With HSE06-D3(BJ)//r²SCAN+rVV10 with a ωB97M-V cluster correction, we obtain for the etch step (*Ge)2(*GeH)Si(OH) + H2O(g) + H2O(g) → (*Ge)2Si(OH)2 + *GeH2 + H2O(g) (H2O breaking the Si-Ge dimer bond, with a second H2O as the proton's relay) on Si0.5Ge0.5(100), with OH on each dimer's Si and H on its Ge, on alternate sides of the row (at the Si that starts bonded to O at 1.66, Ge at 2.39, Ge at 2.39 and Ge at 2.46 Å, whose 2.46 Å bond breaks, 1.22 nm² cell) (remark: not checked against measurements; one random arrangement of the alloy) an energy of co-adsorption of both molecules prior to reaction (exothermic negative) of -1.23 eV, an E(separated products) − E(separated reactants) of -1.04 eV, a ΔE (separated reactants → adsorbed products) of -1.33 eV and a desorption energy of the gas-phase product of 0.30 eV.

Calculations on the etch step (*Si)2(*SiH)SiH + H2O(g) + H2O(g) → (*Si)2SiH(OH) + *SiH2 + H2O(g) (H2O breaking the Si-Si dimer bond, with a second H2O as the proton's relay) on Si(100)-(2×1), with one H on each dimer atom (1.18 nm² cell) with ωB97M-V//r²SCAN+rVV10 with a CCSD(T) cluster correction (remark: not checked against measurements) yield an E_ads of both molecules together before reaction (negative if bound) of -0.65 eV.

Calculations on the etch step (*O)3SiF + HF(g) + NH3(g) → (*O)2SiF2 + *OH + NH3(g) (HF breaking the Si-O back bond, with NH3 as the proton's relay; once the site has reacted with 1 HF) on α-quartz SiO2(0001) with a bare, siloxane-reconstructed surface (1.44 nm² cell) with RPBE//r²SCAN+rVV10 (remark: not checked against measurements) yield an energy of co-adsorption of both molecules prior to reaction (exothermic negative) of -0.45 eV, an E(separated products) − E(separated reactants) of 0.01 eV, an energy of reaction for the most favourable site examined, with reactants and products at infinite separation of -0.07 eV, a ΔE (separated reactants → adsorbed products) of -0.12 eV and a desorption energy of the gas-phase product of 0.13 eV.

Calculations on the etch step (*N)3Si(NH2) + HF(g) + HF(g) → (*N)2SiF(NH2) + *NH + HF(g) (HF breaking the Si-N back bond, with a second HF as the proton's relay) on amorphous Si3N4 with 4.3 NH2 and 4.3 NH per nm² (at a site where one Si atom starts bonded to N at 1.73, N at 1.73, N at 1.79, N at 1.79 Å, 1.16 nm² cell) with rev-vdW-DF2//r²SCAN+rVV10 (remark: not checked against measurements; a proton is already shared or passed in the adsorbed state; one patch of a glass that a learned potential made; one site of one small amorphous model; the surface is metastable, as it has a lower form) yield an E_ads of both molecules together before reaction (negative if bound) of -1.80 eV.